We ran TASK on V_O–S complex near the a-Al2O3/a-InGaZnO4 interface (z = 0.6 Å into amorphous Al2O3, with z = 0 at interface 1) (remark: one site in one model; shallow levels aren't counted; includes a wider rearrangement of the stack; its depth differs with its charge) and found that its stable charge with the Fermi level at the VBM of amorphous InGaZnO4 is 4 e and its stable charge with the Fermi level at the CBM of amorphous InGaZnO4 is 0.00 e.